Simulation summary

the Ga6 Sn1 Te10(111) surface (space group C2) (a different cut) was studied in r2SCAN+rVV10, where its surface energy γ equals 0.33 J/m2. the MAB phase Mn2AlB2(041) surface was studied in DFT-r2SCAN, where its surface energy γ equals 1.85 J/m2.